Simulation summary

Calculations on grain-boundary diffusion of B in the Σ9 (114)[1-10] symmetric tilt boundary of bcc W with RPBE (remark: the same calculation in r2SCAN missed its lab check) yield an activation energy including any defect formation (along [1-10]) of 2.04 eV, an activation energy including any defect formation (along [22-1]) of 4.10 eV, an activation energy in the easiest direction minus the bulk's of 0.48 eV and an activation energy in the easiest direction minus the bulk's, plus the segregation energy of -3.40 eV.
With DFT-r2SCAN, we obtain for Ir transport along the (11-21)/[1-100] symmetric tilt grain boundary in hexagonal close-packed Ru (remark: this method missed its lab check) an activation energy including any defect formation (along [1-100]) of 3.32 eV, an activation energy including any defect formation (along [11-2-6]) of 3.35 eV, an activation energy in the easiest direction minus the bulk's of -2.07 eV and an activation energy in the easiest direction minus the bulk's, plus the segregation energy of -2.07 eV.
Calculations on migration of Ru atoms along the symmetric Σ7 [-111] tilt grain boundary on the (321) plane in fcc Ir with RPBE (remark: the same calculation in r2SCAN missed its lab check) yield an activation energy including any defect formation (along [-111]) of 2.70 eV and an activation energy including any defect formation (along [1-45]) of 2.73 eV.
Calculations on transgranular (lattice) diffusion of F in fcc Cu with DFT-r2SCAN (remark: this method missed its lab check) yield an activation energy including any defect formation of 1.11 eV.